Ba3Sn2O7 [No. 139] / r2SCAN / barium 5p occupation number per atom 5.9 / mean energy of the filled barium 5p states measured from the valence band edge -10.40 eV / tin 5s occupation number per atom 0.6 / mean energy of the filled tin 5s states measured from the valence band edge -6.35 eV / tin 5p occupation number per atom 0.9 / mean energy of the filled tin 5p states measured from the valence band edge -3.61 eV
CsCl-type plutonium arsenide / r2SCAN / plutonium 6d occupation number per atom 2.2 / plutonium 5f occupation number per atom 5.4 / occupied Pu 5f band centre relative to EF -1.11 eV / arsenic 4s occupation number per atom 1.4 / occupied As 4s band centre relative to EF -10.49 eV / arsenic 4p occupation number per atom 3.4
YZnAsO [P4/nmm] / r2SCAN / arsenic 4p occupation number per atom 4.5 / mean energy of the filled arsenic 4p states measured from the valence band edge -2.74 eV / oxygen 2p occupation number per atom 4.9 / mean energy of the filled oxygen 2p states measured from the valence band edge -4.36 eV
Ba2CaGa2O6 [I4/mmm] / r2SCAN / oxygen 2p occupation number per atom 5.2 / mean energy of the filled oxygen 2p states measured from the valence band edge -2.05 eV
AmBO3 [Pnma] / r2SCAN / oxygen 2p occupation number per atom 4.8 / mean energy of the filled oxygen 2p states measured from the valence band edge -4.23 eV
Na2Cu2NpTe4 [No. 2] / r2SCAN+rVV10 / copper 3d occupation number per atom 9.8 / mean energy of the filled copper 3d states measured from the valence band edge -2.18 eV / neptunium 6d occupation number per atom 2.5 / neptunium 5f occupation number per atom 4.1 / mean energy of the filled neptunium 5f states measured from the valence band edge -1.06 eV / tellurium 5s occupation number per atom 1.7
Sc3Mg2Hf2 [No. 65] / r2SCAN / scandium 3d occupation number per atom 1.9 / occupied Sc 3d band centre relative to EF -1.07 eV / hafnium 5d occupation number per atom 3.3 / occupied Hf 5d band centre relative to EF -1.39 eV
Fr2TlGaF6 [Fm-3m] / r2SCAN / gallium 4p occupation number per atom 0.6 / mean energy of the filled gallium 4p states measured from the valence band edge -3.92 eV / fluorine 2p occupation number per atom 5.7 / mean energy of the filled fluorine 2p states measured from the valence band edge -2.30 eV
Ce5SmN6 [No. 12] / r2SCAN / cerium 5d occupation number per atom 1.6 / occupied Ce 5d band centre relative to EF -2.81 eV / cerium 4f occupation number per atom 1.0 / occupied Ce 4f band centre relative to EF -0.99 eV / samarium 5d occupation number per atom 1.5 / occupied Sm 5d band centre relative to EF -2.62 eV
Tl3NpSb2Se6 [No. 12] / r2SCAN+rVV10 / thallium 6s occupation number per atom 1.9 / mean energy of the filled thallium 6s states measured from the valence band edge -5.11 eV / thallium 6p occupation number per atom 1.0 / neptunium 6d occupation number per atom 1.9 / neptunium 5f occupation number per atom 4.2 / mean energy of the filled neptunium 5f states measured from the valence band edge -0.47 eV
manganese(III) metaphosphate [No. 19] / r2SCAN+U / manganese 3d occupation number per atom 4.8 / mean energy of the filled manganese 3d states measured from the valence band edge -3.30 eV / phosphorus 3p occupation number per atom 1.1 / mean energy of the filled phosphorus 3p states measured from the valence band edge -6.31 eV / oxygen 2p occupation number per atom 5.0 / mean energy of the filled oxygen 2p states measured from the valence band edge -3.54 eV
Cs2NaVS4 [No. 11] / r2SCAN+rVV10 / cesium 5p occupation number per atom 6.0 / mean energy of the filled cesium 5p states measured from the valence band edge -7.44 eV / vanadium 3d occupation number per atom 3.7 / mean energy of the filled vanadium 3d states measured from the valence band edge -2.18 eV / sulfur 3p occupation number per atom 4.8 / mean energy of the filled sulfur 3p states measured from the valence band edge -1.58 eV